Computed values

When the reaction H(g) + Br* → HBr(g) (abstraction by a radical) at a surface Si atom on Br-covered Si(001)-2×1 (2.36 nm² cell) is calculated with transition-state theory on RPBE//r2SCAN+rVV10 (remark: r2SCAN+rVV10 missed its lab check on barriers), the log₁₀ of the rate of crossing the barrier from the gas, per free site, in s⁻¹, at p = 1 Torr and T = 400 °C is 4.9, the log₁₀ of the rate of crossing the barrier from the gas, per free site, in s⁻¹, at p = 1 Torr and T = 600 °C is 5.1, the log₁₀ of the rate of crossing the barrier from the gas, per free site, in s⁻¹, at p = 1 Torr and T = 800 °C is 5.3 and the log₁₀ of the rate of crossing the barrier from the gas, per free site, in s⁻¹, at p = 1 Torr and T = 1000 °C is 5.4.